Q: What does transition-state theory with Eckart tunneling on PBE0-D3(BJ)//ωB97X-D3(BJ) give for the gas-phase ligand exchange SiH2I2 + In(CH3)3 → SiHI2CH3 + InH(CH3)2 (remark: not checked against measurements; part of the path wasn't followed, so the barrier may be higher)?
A: The log10 rate constant (cm3 molecule-1 s-1, 100 °C, high-P limit) is -25.4, the log10 rate constant (cm3 molecule-1 s-1, 200 °C, high-P limit) is -23.4, the log10 rate constant (cm3 molecule-1 s-1, 300 °C, high-P limit) is -22.1 and the log10 rate constant (cm3 molecule-1 s-1, 400 °C, high-P limit) is -21.1.

Task: estimate the DD-PBE0 on HSE06 geometries result for an interstitial vanadium atom in Ge (at the measured lattice, charge +1, spin 2, about Td symmetry, nucleus: Ge with 4 Ge at 2.43 to 2.45 Å, 5.01 Å from the atom with the most spin, mean of 4 alike) (remark: a mean over unlike nuclei or directions; the isotropic part lacks core polarization).
Answer: a_iso(⁷³Ge) -4.05 MHz and anisotropic ⁷³Ge hyperfine coupling constant b (A∥ = a + 2b) -0.04 MHz

Task: estimate the ωB97M-V//ωB97X-D3(BJ) result for removal of one neutral NiPr2 fragment from the free ScCl2(NiPr2)⁻ ion to leave ScCl2⁻ (remark: not checked against measurements).
Answer: fragmentation energy at 0 K 3.39 eV

Task: estimate the TASK result for H_i near SiO2/4H-SiC on the polar (0001) and (0001̄) faces (model 3) (depth 2.0 Å in the amorphous SiO2 from interface 2 with the C-face (000-1) 4H-SiC, bonds to 1 C when charged +1, to 1 C when charged -1) (remark: one site in one model; includes a wider rearrangement of the stack; its rebonding leaves an atom further out short of a bond; the H stays a proton, with its electrons on the stack's own atoms; its depth differs with its charge; the same calculation in HSE06 missed its lab check).
Answer: disproportionation energy U_eff for 2 D^q → D^(q+1) + D^(q−1), q = 0 -0.20 eV

Task: estimate the ωB97M-V//ωB97X-D3(BJ) result for gaseous Fe(CO)3(PF3)⁻ (anion of: tricarbonyl(trifluorophosphine)iron).
Answer: ground-state spin multiplicity (2S + 1) 2

Q: What does HSE06 hybrid DFT give for a Si vacancy with added H near the interface of HfO2/SiO2 on Si(001) (top interface SiO2/Si(001), no. 1, 3.0 Å on the Si side) (remark: one site in one model; a nearby site is lower; a lower state of another sort isn't counted; not checked against measurements)?
A: The defect passivation energy with chemical potentials set by H2 molecules (Fermi energy at Si midgap, negative if exothermic) is -1.01 eV.

Task: estimate the HSE06-D3(BJ)//r2SCAN+rVV10 result for the etch step (*Ge)2(*GeH)SiH + H2O2(g) → (*Ge)(*GeH)SiH(OH) + *Ge(OH) (H2O2 breaking the Si-Ge back bond) on Si0.5Ge0.5(100)-2×1 with one H saturating the dangling bond of each dimer atom (reacting Si: initial d(Si-H) = 1.49 Å, d(Si-Ge) = 2.38, 2.39, 2.45 Å, 2.39 Å bond broken, 1.22 nm² supercell) (remark: its k-points omit Γ, so the gap may be too wide; one random arrangement of the alloy).
Answer: calculated electronic gap of the starting thin slab model, counting surface states 2.07 eV, vacuum-aligned HOMO level of the starting slab -5.27 eV, E_LUMO (slab, before reaction, vs. vacuum) -3.20 eV, calculated band gap E_g of the thin slab after reaction (surface states included, any gas-phase product removed) 2.19 eV, highest occupied energy level of the slab relative to vacuum after the reaction step and removal of any gaseous product -5.22 eV and lowest unoccupied energy level of the slab relative to vacuum after the reaction step and removal of any gaseous product -3.03 eV

Q: What does transition-state theory on PBEsol give for a single Fe adatom at a close-packed step on vicinal Rh(100) (remark: the same calculation in r2SCAN+rVV10 missed its lab check on barriers)?
A: The terrace diffusion hop rate per path at 25 °C is 0.00052 s⁻¹, the terrace diffusion hop rate per path at 100 °C is 0.80 s⁻¹, the terrace diffusion hop rate per path at 250 °C is 3400 s⁻¹ and the terrace diffusion hop rate per path at 400 °C is 360000 s⁻¹.

Task: estimate the r2SCAN+rVV10 result for a neutral Sn atom on Si's site in otherwise bare Si(001)-2×1 surface with a full top layer of As atoms (2.36 nm² supercell) (remark: includes a rearrangement of the surface).
Answer: mean Sn–host bond length in the third atomic layer (under a dimer row) 2.50 Å

Task: estimate the optB88-vdW on rev-vdW-DF2 geometries result for an ordered monolayer of the amine C10H6F17N (R-NH2 → RNH2*, R = 1H,1H,2H,2H-perfluorodecyl) on clean TiN(100) surface (molecular coverage 3.74 nm⁻², 2 per periodic cell) (remark: not checked against measurements).
Answer: grafting energy per molecule from the vapour onto the ungrafted surface (favourable when negative) -2.04 eV

Task: estimate the HSE06 hybrid DFT result for interstitial O near the interface of amorphous HfO2 on amorphous InGaZn4O7 (0.5 Å into the amorphous InGaZn4O7 from interface 1, bonded to 1 Ga + 1 In + 2 Zn at charge 0, bonded to 1 Ga + 1 In + 2 Zn at charge -2) (remark: one site in one model; the defect moves or rebonds away from this site).
Answer: net spin magnetic moment in charge state -2 0.00 μB, shortest bond length of the O atom, to Zn, charge state -2 1.925 Å and Q(O) from IAO analysis, charge state -2 -1.05 e

Q: What does r2SCAN meta-GGA give for substitutional F on the O site in amorphous Ga-Zn-O (Ga:Zn = 5:1) (O site, originally CN = 3 with r(O–Ga) = 1.87, 1.93, 1.95 Å) (remark: a learned potential made the glass; not checked against measurements; one site in one model; includes a lasting rearrangement of the glass)?
A: The Fermi level, counted upwards from the conduction band minimum, at which the ion takes two electrons and parts into a neutral O vacancy and a distant ion (charge +1) is 0.42 eV.

Task: estimate the PBEsol + Landauer transport result for Al substituting for Si at the (131) twin boundary in C54 TiSi2 (coverage of 1.37 solute atoms per nm², with c the longest axis and a the shortest) (remark: the same calculation in r2SCAN missed its lab check on pure metals' clean boundaries; may not be converged).
Answer: segregation-induced change in GB specific resistance -0.22 fΩ m², resistance-area product 1.70 fΩ m², mean probability of electron backscattering at the interface 51.5 % and conductance per area from the Landauer formula 0.3025 ×10¹⁵ S/m²

Task: estimate the r2SCAN meta-GGA result for the recoil ejection of SiHBr from the surface of initially clean Si(100)-p(2×2) (asymmetric dimers) with 5.1 HBr/nm² added (SiHBr recoiling as a unit along the outward normal, bound to the surface by 2 Si–Si bonds, its Si initially 2.12 Å below the uppermost atom, 1.18 nm² supercell at 0 K).
Answer: average Si–Si bond distance to the substrate before the kick 2.34 Å, intragroup Si-H bond length before the kick 1.49 Å, intragroup Si-Br bond length before the kick 2.23 Å and pre-recoil total Bader charge of the fragment -0.03 e

Task: estimate the harmonic transition-state theory on RPBE//rev-vdW-DF2 result for the reaction HI* → H* + I* on Mo(110) precovered with 2.3 (Cp) per nm² (supercell area of 1.75 nm²) (remark: any barrier to entering the layer is left out; the saddle is mainly another motion than the bond's breaking).
Answer: log10 of the reactive sticking coefficient at 300 °C, neglecting site blocking by the layer -2.8

Q: What does r2SCAN meta-GGA give for Hf (P6_3/mmc, hexagonal) (sheared along [1-100] on (0001), cell otherwise free to relax)?
A: The shortest interatomic distance d(Hf–Hf) at the highest stress for pairs that were neighbours before straining is 2.96 Å and the maximum Hf-Hf distance at maximum stress among pairs that are neighbors at zero strain is 3.47 Å.

Q: What does r2SCAN meta-GGA give for substitutional Pd on the Ti site in tetragonal SrTiO3 (in the q = 0 charge state) (remark: such values missed their lab check, which had only other elements)?
A: The initial-state contribution to the Sr 3d XPS binding-energy shift from the pristine crystal, averaged over 8 atoms 3.4 Å from the defect centre is 0.04 eV and the initial-state Ti 2p core-level binding energy shift relative to the pristine crystal for an atom 3.9 Å from the defect center is 0.03 eV.

Task: estimate the r2SCAN meta-GGA result for monoclinic (P21/c) HfO2 with Mg on 3.12% of the cation sites and Ta on 6.25% of the cation sites (stress-free, one quasi-random Hf29Ta2MgO64 cell) (remark: not checked against measurements).
Answer: energy above the polar orthorhombic phase (Pca2_1) -60.3 meV per formula unit

Task: estimate the r2SCAN on PBEsol geometries result for randomly placed F atoms on Cu sites in CuAl (C2/m) (6.0 per 100 lattice sites, or 12% of the Cu sites) (remark: many defects may have changed form on relaxing).
Answer: approximate Al share of the projected DOS at the Fermi level 28 %, approximate Cu share of the projected DOS at the Fermi level 70 % and approximate F share of the projected DOS at the Fermi level 2 %

Task: estimate the r2SCAN+rVV10//rev-vdW-DF2 result for the reaction Ni(dmap)2(g) + 2/3 Si3H8(g) → NiSi2(s) + Hdmap(g) + CH3N(CH3)CH2C(CH3)O(g) + 8/3 H2(g) (Hdmap: 1-dimethylamino-2-propanol, dmap: 1-dimethylamino-2-propoxide) (remark: this method missed its lab check, putting depositions too far uphill).
Answer: electronic reaction energy ΔE_r -1.19 eV, free energy of reaction, ΔG_r, at 200 °C and a partial pressure of 1 bar for each gas -3.42 eV, free energy of reaction, ΔG_r, at 300 °C and a partial pressure of 1 bar for each gas -3.85 eV and free energy of reaction, ΔG_r, at 400 °C and a partial pressure of 1 bar for each gas -4.27 eV

Q: What does r2SCAN on HSE06 geometries give for substitutional Co on the Si site in sinoite (Si2N2O) (charge +1, spin 3, about C1 symmetry, nucleus: O with 1 Si at 1.63 Å and 1 Co at 1.74 Å, 1.74 Å from the atom with the most spin)?
A: The ¹⁷O C_Q is 2.35 MHz and the Voronoi spin population of the atom is 0.397 electrons.

Task: estimate the RPBE on r2SCAN geometries result for Fe on Zr's site in ZrN (Fm-3m) (rich limits set by the pure elements or spontaneous vacancies, ignoring other compounds) (remark: not checked against measurements).
Answer: Fe impurity formation energy in the Zr-rich limit, referenced to bulk Fe 3.07 eV and Fe impurity formation energy in the N-rich limit, referenced to bulk Fe 1.10 eV

Task: estimate the DFT (PBEsol) result for Ag diffusion along the coincidence interface of Rh(111) with Ti-terminated TiN(111) (matched at 16:13 surface cells, rotated by 13.9°, TiN strained by -0.4% and -0.4%) (remark: the same calculation in r2SCAN missed its lab check; an idealized interface; metastable, as the host can rebuild around the defect).
Answer: migration energy of the Ag–vacancy pair on Rh sites along [-101] 2.00 eV and migration energy of the Ag–vacancy pair on Rh sites along [1-21] 2.00 eV

Q: What does r2SCAN+rVV10 give for the etch step Br2(g) → Br and Br, at the surface (Br2 breaking its Br-Br bond) on unpassivated hexagonal La2O3(0001) (cell area 1.20 nm²) (remark: not checked against measurements; a lower path may exist; no saddle was found)?
A: The barrier height ΔE‡ above the adsorbed pre-reaction complex is 0.11 eV.